Calculations on FeVSb₂O₈ (space group No. 44) with r²SCAN+U yield a heat of formation of -1.89 eV/atom.